Calculated properties

α-quartz SiO2 [P3121, trigonal], (0001) facet, 12.7 Å thick film / DFT (PBEsol) / ionization energy: 8.39 eV; vs experiment: SiO2 (amorphous): ionisation energy = 9.4 eV